Task: estimate the GLLB-SC result for rhombohedral NaBiTi2O6 (R3, #146) (at p = 4 GPa).
Answer: electron effective mass 1.37 m0

Task: estimate the LDA result for Sn2NCl (R-3m).
Answer: lowest q = 0 optical phonon frequency ν_opt (minus sign if imaginary) 73.70 cm^-1

Task: estimate the rigid-ion Morse (force field) result for tetragonal SrAl2TiO6 (P4/mmm, #123).
Answer: mean atomic volume 10.4 A^3/atom

Task: estimate the GGA-PBE result for rhombohedral ordered In0.5Ga0.5As0.5Sb0.5 (R3m, #160) (biaxial ε_∥ = +1.5%, (0001) plane).
Answer: lattice constant a 4.452 Å, c-axis lattice parameter 21.32 Å, crystal density 5.188 g cm⁻³, mean nearest-neighbour (NN) spacing 2.604 Å, shortest center-to-vertex distance in the In coordination polyhedron 2.712 Å and longest In bond length in the first coordination shell 2.874 Å

Q: What does revPBE+D3(BJ) give for rhombohedral Bi3InS3Se3 (R3m, #160) (remark: doubtful: it includes the strain energy of another functional's geometry)?
A: The formation energy from the elements is -0.50 eV atom⁻¹.

Q: What does SCAN give for orthorhombic ScTaGa2 (Pmmm, #47)?
A: The DOS near E_F (about ±0.2 eV) is 0.553 states/eV per atom and the ⟨v_F⟩ is 4.581 10⁵ m/s.

Q: What does GGA-PBE give for a freestanding sheet of Bi3Sb3Se2STe6 (uniaxial strain of +1.5% in the sheet plane, transverse to the shortest primitive vector) (remark: doubtful)?
A: The electron affinity χ is 4.97 eV.

Q: What does r2SCAN+rVV10 give for SnGeSSe (Pm) (+1.5% biaxial strain in the (001) plane) (remark: doubtful: the k-points may have missed a band edge, or a crossing of bands)?
A: The electron effective mass is 0.36 m0.